Calculated properties

At the HSE06 on r2SCAN geometries level, an O atom (of a hydroxyl; neighbours Ga at 1.90 Å (which has 4 O), Ga at 1.98 Å (3 O); H at 1.003 Å; 1.0 Å from the defect) at interstitial H (charge -1; as a hydroxyl; nearest metals Ga at 2.5 Å, Ga at 2.7 Å, In at 2.8 Å, In at 3.0 Å and Ga at 3.2 Å) in amorphous multicomponent oxide with In, Ga and Zn cations in a mole ratio of 2:3:1 (remark: such values missed their lab check; a learned potential made the glass; it may ionize in a larger cell; metals trap two of the electrons, and in HSE06 such forms are almost never as stable as charge +1; the sign means little, as η is near 1) shows a ¹⁷O QCC (C_Q) of 5.58 MHz and an electric field gradient asymmetry parameter of 0.91. At the LAK on r2SCAN geometries level, a Zn atom (bonded to 5 O; 3.60 Å from the defect) at interstitial H (charge +1; as a hydroxyl; nearest metals Ga at 2.4 Å, In at 2.6 Å, In at 2.8 Å, Zn at 2.9 Å and Ga at 3.1 Å) in amorphous phase of InGaZnO4 (270 K/ps quench) (remark: such values missed their lab check; a learned potential made the glass) shows a C_Q(⁶⁷Zn) of 28.5 MHz. According to r2SCAN meta-GGA, an extra Sr atom in organosilicate glass (SiCOH) with CH2 as a quarter of its bridges (charge +2, Fermi level at mid-gap, mean over cells' lowest sites) (remark: not checked against measurements; the glass is a bond-switching model) has a formation energy in the Sr-rich limit (bulk Sr reference) of -1.06 eV and a solution energy relative to a free strontium atom of -2.89 eV. At the rev-vdW-DF2 level, the reaction Al(CH3)3Cl* + TiCpCl2* → Ti(CH3)CpCl2* + Al(CH3)2Cl* on Al-terminated Al3Ti(110) (remark: this method puts whole depositions too far uphill; an adsorbate has partly split) shows a ΔEr (each adsorbed species calculated separately) of 0.35 eV. According to optB88-vdW//rev-vdW-DF2, the Si-terminated TiSi(210) slab with SiH2N(CH3)2 adsorbed (bulk axes b < c < a) (remark: the same calculation in rev-vdW-DF2 missed its lab check) has a formation energy with CH4(g), NH3(g), SiH4(g) and H2(g) as reference species of 0.00 eV. At the HSE06 hybrid DFT level, V_O + N near the interface of a-HfO2 on a-InGaZn4O7 (6.7 Å into the amorphous InGaZn4O7 from interface 1) (remark: one site in one model; this method missed its lab check) shows an isotropic N-14 hyperfine coupling constant of the atom with the largest spin density, charge state 0 of 28.2 MHz. At the rev-vdW-DF2//r2SCAN+rVV10 level, the reaction Hf(acac)2* + F* + Hacac(g) → Hf(acac)3* + HF(g) at a top Hf atom (originally bonded to 6 F) on HfF4(100) slab (1.52 nm² cell) (remark: not checked against measurements; a state may be metastable) shows a reaction energy of the ligand uptake step of 0.71 eV. At the r2SCAN-D4//ωB97X-D3(BJ) level, the entrance complex for the RhCl2 + CH3Cl abstraction channel of the gas-phase RhCl3 + CH3 reaction (doublet) (remark: not checked against measurements; a ground state's spin is unsure) shows a H_rel (298 K, separated reactants as zero) of -230.1 kJ/mol. At the harmonic transition-state theory on optB88-vdW//rev-vdW-DF2 level, the H-transfer step from adsorbed CH2CH(CH2)O to the Mo(321) surface, CH2CH(CH2)O* → CH2CH(CH)O* + H* (remark: the same calculation in rev-vdW-DF2 missed its lab check on barriers) shows a log10 k_fwd (s⁻¹) at 200 °C of 4.1, a log10 k_fwd (s⁻¹) at 300 °C of 5.6, a log10 k_fwd (s⁻¹) at 400 °C of 6.6 and a log10 of the reverse rate constant in s⁻¹ at 300 °C, per site at unit coverages of 3.2. At the r2SCAN-D4/SMD//B3LYP-D4 level, Ti–N bond cleavage in Ti(OH)3-NHTi(OH)3 (a cluster model of an oxidized titanium nitride surface) by HF in aqueous solution (3 further explicit waters, etchant at 1 mol/L, a path on which the metal first binds the new group) (remark: this method missed its lab check; the change with temperature is unreliable; the metal has fewer neighbors than in many solids, so may react far more easily than its film; the metal may hold too few waters; ωB97M-V's barriers on metals are below measured ones; forms with a further bridge, which can be much lower, were left out) shows a log10 of the Eyring rate constant per bond (s⁻¹) at 80 °C and 1 M etchant of 10.7. According to scalar-relativistic CCSD(T), a pair of neutral Ti and Cu atoms in vacuum (lowest electronic state found, head-on collision, by centre-of-mass energy) (remark: not checked against measurements; less sure, as one determinant describes the pair poorly) has a distance of closest approach r0 at E = 1 eV of 1.814 angstrom, a distance of closest approach r0 at E = 3 eV of 1.664 angstrom, a distance of closest approach r0 at E = 10 eV of 1.419 angstrom and a distance of closest approach r0 at E = 30 eV of 1.187 angstrom. At the DFT-LDA level, polar orthorhombic (Pca21) ZrO2 with Al on 6.25% of the cation sites and F on 3.12% of the anion sites (stress-free, one quasi-random Zr30Al2O62F2 cell) (remark: not checked against measurements) shows a computed bandgap energy (counting any defect levels) of 3.91 eV. At the transition-state theory on optB88-vdW//r2SCAN+rVV10 level, H2O adsorbed on a full inhibitor layer of methanesulfonic acid (bound by MeSO3H + OH* → CH3SO3* + H2O; 3.4 per nm²) on amorphous SiO2 with 4.1 OH/nm² (1.45 nm² cell, gas at 10 Pa) (remark: r2SCAN+rVV10 missed its lab check on layers' densities and losses; one patch of a glass that a learned potential made; the slab has a lower form) shows a log10(θ) at adsorption-desorption equilibrium for the intact molecule, 250 °C, reactions ignored of -5.6. At the HSE06 hybrid DFT level, H on O's site in a stack of orthorhombic Hf0.5Zr0.5O2 between TiN(111) electrodes with 5.6 more O per nm² (1.9 Å from the electrode's outer plane at interface 1, at a site bonded to 2 Hf + 3 Ti, 6.3×10¹³ per cm²) (remark: one site in one model; run without spin; only its sign was checked against measurements) shows a shift of the metal/oxide barrier for electrons (positive toward higher effective work function) of 0.17 eV. At the ωB97M-V//ωB97X-D3(BJ) level, the product complex of the gas-phase abstraction NbH3Cp2 + OH → NbH2Cp2 + H2O (doublet) (remark: not checked against measurements) shows a H_rel (298 K, separated reactants as zero) of -264.1 kJ/mol. According to rev-vdW-DF2, the conversion of adsorbed CH3C(CH2)C(CH3)CH2O and adsorbed oxygen into adsorbed CH3C(CH2)C(CH3)CHO and adsorbed OH on Ru(10-15) (remark: not checked against measurements) has a ΔEr (each adsorbed species calculated separately) of -0.37 eV.